According to OFR2, Al4Cu2Fe (space group R-3m) (remark: doubtful: it includes the strain energy of another functional's geometry) has a heat of formation of -0.28 eV atom⁻¹. At the HSE level, CrInCs2Cl6 (space group Fm-3m) (remark: not the ground state) shows a heat of formation of -1.65 eV atom⁻¹. According to HSE, Hg4PbSeTe4 (space group Imm2) has a heat of formation of -0.28 eV atom⁻¹. At the r²SCAN level, ordered Na0.25Li0.75NbO3 (space group Im-3m) shows a heat of formation of -2.69 eV atom⁻¹.